- trigonal Hf5Ta2W2C9 (P-3m1): r2SCAN atomic volume 11.6 Å^3/atom